Within HSE06 on r2SCAN+rVV10 geometries, AlN:Sr,Sn (12.5 and 12.5 cat%, respectively), layered hexagonal structure with the layers fixed flat (cell and ions relaxed to zero stress, single Al36Sr6Sn6N48 SQS cell) (remark: this method missed its lab check) is found to have a calculated bandgap (counting any defect levels) of 2.58 eV. Within HSE06 on r2SCAN geometries, Ta-doped ZnO (P63mc, 6.25% of Zn sites substituted, 2.6×10²¹ cm⁻³) (neutral-dopant supercell, cell held at the pristine r2SCAN lattice, point symmetry 1 at the site, spin-orbit coupling omitted) (remark: not checked against measurements; the host is distorted throughout the cell; another form is close in energy, and other methods may prefer it; its carriers are neither clearly free nor bound) is found to have a ΔE on doping of the lowest split VBM level of -0.613 eV, a spectral weight of the lowest sublevel of the split valence band edge of 7 %, a ΔE on doping of the 2nd-lowest split VBM level of -0.053 eV and a spectral weight of the second-lowest VBM-derived level of 52 %. A defect pair of Si at the Hf position and Nb at the Hf position in m-hafnium oxide (spin-polarized, total moment 1 μB at charge state -2 and 2 μB at charge state -3) was studied in DD-r2SCAN (remark: may be a broken-symmetry spin state; the pair isn't bound at some charges), where its mass-weighted structural difference ΔQ = (Σ mi ΔR_i²)^½ between charge states -2 and -3 equals 1.82 amu^½ Å and its ΔR_max between charge states -2 and -3 equals 0.12 Å. a stepped Cu(100) surface with a single Pd adatom at a close-packed step was studied in RPBE (remark: the same calculation in r2SCAN+rVV10 missed its lab check on barriers), where its Ea for hopping on the upper terrace equals 0.643 eV, its hopping activation energy along the base of the step equals 0.324 eV, its E_hop for descent over the step (from the upper edge) equals 0.988 eV, its Ehrlich–Schwöbel barrier via hopping (saddle-point energy at the step minus that on the terrace) equals 0.324 eV, its push-out barrier for step descent, from the upper edge equals 0.610 eV and its ES barrier for descent by exchange, E_saddle(step) − E_saddle(terrace) equals -0.054 eV. Within LAK on r2SCAN geometries, a Zn atom (bonded to 5 O; 3.64 Å from the defect) at interstitial H (charge +1; as a hydroxyl; nearest metals In at 2.5 Å, Zn at 2.6 Å, In at 2.6 Å, Zn at 2.7 Å and Zn at 2.8 Å) in amorphous mixed oxide of indium, gallium and zinc in the atomic proportions 2:1:3 (remark: such values missed their lab check; a learned potential made the glass; the sign means little, as η is near 1) is found to have a zinc-67 quadrupolar coupling C_Q of 15.1 MHz. An O atom (bonded to 2 In and 1 Ga; 2.64 Å from the defect) at an O vacancy (charge +2; the missing O was bonded to 2 In and 2 Ga; nearest metals Ga at 2.3 Å, Ga at 2.3 Å, In at 2.4 Å, In at 2.4 Å and In at 3.6 Å) in amorphous In-Ga oxide (In:Ga = 2:1) was studied in HSE06 on r2SCAN geometries (remark: such values missed their lab check; a learned potential made the glass), where its ¹⁷O C_Q equals 6.18 MHz. A Cl atom (in Cl3W; bonded to W; one of 3 alike) of the adsorbed product of the step WCl4* → WCl3* + Cl* (earlier: WCl5 dissociates at its bond to Cl) on bare Pt(111) (coverage 0.94 per nm²) was studied in r2SCAN on r2SCAN+rVV10 geometries (remark: the program warned about the relaxation's electronic state; the product may have lower forms), where its Cl Bader charge (ground state) equals -0.44 e, its QTAIM charge of Cl in the presence of the core hole, including the hole's charge equals 0.05 e and its adsorbate's uptake of Bader electrons in response to core ionisation (overstates the charge transfer) equals 0.82. an added fluorine atom in amorphous Ta50N32O18 (single supercell, most stable site, Ta/Ta/N neighbours at 2.13/2.14/2.46 Å, ZPE-uncorrected) was studied in DFT-r2SCAN (remark: not checked against measurements; a cell of the glass isn't fully settled; a learned potential made the glass), where its solution energy per atom at the most stable site relative to F2 gas equals -4.87 eV. Within DFT-HSE06, C on Mg's site in Mg3CdTe4 (space group P-43m) (an ordered alloy) (remark: spin-orbit coupling matters here, and is left out; a charge may not be stable; the host's gap may be too narrow) is found to have a transition level ε(2−/3−) measured from the VBM of 2.74 eV and a transition level ε(2−/3−) measured down from the CBM of 0.01 eV. Within rev-vdW-DF2, the reaction MoOCl4* → MoCl4* + O* on Mo(321) precovered with 7.2 CH3 per nm² (1.11 nm² cell) (remark: this method missed its lab check on clean surfaces' barriers; the barrier may be too high, as the path starts above the reactants' lowest state; the layer rearranges into a higher form than its reference, and a lower one may exist; the search may have missed a lower arrangement of the layer; the clean surface's value is doubtful) is found to have a transition-state energy relative to that on the clean surface, both referenced to the gas phase of 4.79 eV. N on O's site next to interstitial H in cubic Y2O3 (space group Ia-3) (charge +1, spin 1/2, about C1 symmetry, nucleus: N with 1 H at 1.04 Å and 4 Y at 2.40 to 2.60 Å, part of the defect and with the most spin) was studied in r2SCAN on HSE06 geometries (remark: this charge is never the stable one; the sign means little, as η is near 1), where its ¹⁴N quadrupole coupling constant e²qQ/h equals 4.42 MHz. Pb at the Bi position in α-bismuth telluride was studied in DD-RSH-CAM + a hydrogenic model with r2SCAN's band mass (remark: spin-orbit coupling matters here, and is left out; this method missed its lab check), where its transition level ε(0/1−) measured from the VBM equals 0.00 eV and its transition level ε(0/1−) measured down from the CBM equals 0.70 eV.